Calculated properties

Within DD-r2SCAN, Cu_{i}–La_{Hf} in monoclinic hafnium oxide (space group P21/c) (global-minimum configuration found for each charge state) (remark: the supercell may bias an open shell's anisotropy; not checked against measurements) is found to have a biaxial strain coefficient of the formation energy ((001) plane, tensile strain positive) in charge state +1, Fermi energy at the valence-band maximum of -386 meV/% and a first derivative of the defect formation energy with respect to tensile strain, [100] uniaxial stress, q = +1, Fermi level pinned at the top of the valence band of -160 meV/%. V_{O}–Zr_{Y} in cubic yttrium oxide (space group Ia-3) (global-minimum configuration found for each charge state) was studied in hybrid DFT (HSE06) (remark: the supercell may bias an open shell's anisotropy; not checked against measurements), where its (dE_f/dε_∥)_min over orientations, (001) biaxial strain, tension positive, q = 0 equals 22 meV/%, its largest (most positive or least negative) strain derivative of the formation energy among defect orientations, (001) biaxial tension, q = 0 equals 35 meV/%, its strain sensitivity of the defect formation energy under [110] uniaxial tensile stress, signed minimum over orientations (q = 0) equals -9 meV/% and its dE_f/dε for uniaxial stress ∥ [110] (ε > 0 in tension, q = 0, max. over orientations) equals 37 meV/%. The Tc_{Sn} defect in rutile tin dioxide (space group P42/mnm) (global-minimum configuration found for each charge state) was studied in DFT (r2SCAN) (remark: the supercell may bias an open shell's anisotropy; not checked against measurements), where its biaxial strain coefficient of the formation energy ((001) plane, tensile strain positive) in charge state +1, Fermi energy at the valence-band maximum equals 83 meV/% and its first derivative of the defect formation energy with respect to tensile strain, [100] uniaxial stress, q = +1, Fermi level pinned at the top of the valence band equals 17 meV/%. N on O's site next to Sc on Hf's site in HfZrO4 (space group Pc) (an ordered alloy, in its lowest form at each charge) was studied in DFT (r2SCAN) (remark: the supercell may bias an open shell's anisotropy; not checked against measurements), where its biaxial strain coefficient of the formation energy ((001) plane, tensile strain positive) in charge state +1, Fermi energy at the valence-band maximum equals -32 meV/% and its first derivative of the defect formation energy with respect to tensile strain, [100] uniaxial stress, q = +1, Fermi level pinned at the top of the valence band equals 24 meV/%. Within DFT (r2SCAN), Mg_{Al}–C_{Al} in corundum (alumina) (global-minimum configuration found for each charge state) (remark: the supercell may bias an open shell's anisotropy; not checked against measurements) is found to have a biaxial strain coefficient of the formation energy ((001) plane, tensile strain positive) in charge state -1, Fermi energy at the valence-band maximum of -44 meV/%, a minimum ∂E_form/∂ε over orientations, uniaxial tension along [100] with lateral relaxation, charge state -1, Fermi level at Ev of -24 meV/% and a formation energy change per unit tensile strain under [100] uniaxial stress, highest value over orientations, q = -1, EF at the valence band maximum of -1 meV/%. Within hybrid DFT (HSE06), Ti_{Hf}–P_{Si} in hafnon (hafnium silicate) (global-minimum configuration found for each charge state) (remark: the supercell may bias an open shell's anisotropy; not checked against measurements) is found to have a biaxial strain coefficient of the formation energy ((001) plane, tensile strain positive) in charge state -1, Fermi energy at the valence-band maximum of -77 meV/%, a minimum ∂E_form/∂ε over orientations, uniaxial tension along [100] with lateral relaxation, charge state -1, Fermi level at Ev of -44 meV/% and a formation energy change per unit tensile strain under [100] uniaxial stress, highest value over orientations, q = -1, EF at the valence band maximum of -29 meV/%. Within hybrid DFT (HSE06), N_{O}–Hf_{La} in hexagonal lanthanum oxide (space group P-3m1) (global-minimum configuration found for each charge state) (remark: the supercell may bias an open shell's anisotropy; not checked against measurements) is found to have a biaxial strain coefficient of the formation energy ((001) plane, tensile strain positive) in charge state -1, Fermi energy at the valence-band maximum of -12 meV/%, a minimum ∂E_form/∂ε over orientations, uniaxial tension along [100] with lateral relaxation, charge state -1, Fermi level at Ev of -67 meV/% and a formation energy change per unit tensile strain under [100] uniaxial stress, highest value over orientations, q = -1, EF at the valence band maximum of 31 meV/%. F_{i}–V_{Ca} in calcium fluoride (CaF2) (space group Fm-3m) (global-minimum configuration found for each charge state) was studied in DFT (r2SCAN) (remark: the supercell may bias an open shell's anisotropy; not checked against measurements), where its (dE_f/dε_∥)_min over orientations, (001) biaxial strain, tension positive, q = 0 equals -129 meV/%, its largest (most positive or least negative) strain derivative of the formation energy among defect orientations, (001) biaxial tension, q = 0 equals -59 meV/%, its strain sensitivity of the defect formation energy under [110] uniaxial tensile stress, signed minimum over orientations (q = 0) equals -54 meV/% and its dE_f/dε for uniaxial stress ∥ [110] (ε > 0 in tension, q = 0, max. over orientations) equals 6 meV/%. Hf_{Ga}–Be_{Ga} in β-gallium oxide (space group C2/m) (global-minimum configuration found for each charge state) was studied in DD-r2SCAN (remark: the supercell may bias an open shell's anisotropy; not checked against measurements), where its biaxial strain coefficient of the formation energy ((001) plane, tensile strain positive) in charge state +1, Fermi energy at the valence-band maximum equals 3 meV/% and its first derivative of the defect formation energy with respect to tensile strain, [100] uniaxial stress, q = +1, Fermi level pinned at the top of the valence band equals 2 meV/%.